Crystal  Symmetry  Case  Theory  Remark  Result  expt.
B2 AgSc  Pm-3m  (110) slab, 12.2 Å film  DFT-PBEsol  -  WF 3.69 eV  -
InN (indium nitride)  -  (11-20) slab, 5.4 Å film  PW91  -  conduction band minimum below the vacuum level 4.89 eV  InN (P63mc): electron affinity = 5.8 eV
pyrite-type PtSb2  Pa-3  neutral Sb vacancy, 24-atom cell  DFT-r2SCAN  -  DOS within ~0.4 eV of EF 0.276 states/eV per atom  -
β-bismuth tetratitanate  -  Pb atom occupying a Bi lattice site, 1 in 4  DFT-r2SCAN  -  highest spin magnetic moment among all atomic sites 0.142 μ_B  -
MoSeTe  R3m  nanosheet, 2 layers  DFT (LDA)  doubtful  conduction band minimum below the vacuum level 4.95 eV  -
B8Nb3Zr  P6/mmm  -  DFT-PBE  -  ρ 6.641 g/cm³; mean nearest-neighbour (NN) spacing 2.017 Å; length of lattice vector a 6.251 Å; lattice parameter c 3.373 Å; average distance between Zr and its 12 nearest neighbours 2.479 Å; average distance between Nb and its 12 nearest neighbours 2.467 Å  -
CGeO8Si2  P3  -  DFT-PBEsol  -  electron band mass 0.82 m0  -
Hf2S8TiZr  -  neutral S monovacancy (next to 2 Hf and 1 Ti) in a sheet, 36-atom cell  DFT-PBEsol  -  vertical distance between the top and bottom atoms 3.149 Å; average nearest-neighbor outward relaxation at the defect site 0.351 Å; largest displacement of a host atom 0.371 Å  -
CNa2SSr2  P-6  neutral C self-interstitial, 36-atom cell, from the pure elements  DFT-PBE  doubtful: it includes the strain energy of another functional's geometry  formation energy -0.68 eV  -
AlGaO6Sc2  R3  -  DFT-r2SCAN  -  calculated largest energy gap near the Fermi level 4.925 eV; calculated energy of the lowest unoccupied state relative to the highest occupied state 4.925 eV  -
ZrTiCoSi2  I-4m2  (100) surface, 5.7 Å film  DFT-PBE  -  surface energy 1.80 J/m2  -
hexagonal La2O2S  P-3m1  neutral S vacancy, 30-atom cell  PBE+D3  -  calculated largest energy gap near the Fermi level 2.353 eV; calculated energy of the lowest unoccupied state relative to the highest occupied state 0.372 eV  -
GaBP2  P3m1  neutral B vacancy, 36-atom cell  DFT-PBEsol  doubtful  net μ_spin per cell 0.019 μ_B; highest spin magnetic moment among all atomic sites 0.002 μ_B  -
Al4InN5  R-3m  neutral N self-interstitial, 40-atom cell  DFT-r2SCAN  -  largest displacement of a host atom 0.724 Å  -
CaH3Ni  R-3m  Cd atom occupying a Ca lattice site, 1 in 7  DFT (LDA)  doubtful: it includes the strain energy of another functional's geometry  substitutional energy 2.76 eV  -
Ge2SeSnTe2  P3m1  Ga atom occupying a Ge lattice site (3-fold site), 1 in 8  PW91  doubtful: it includes the strain energy of another functional's geometry  substitutional energy -0.09 eV  -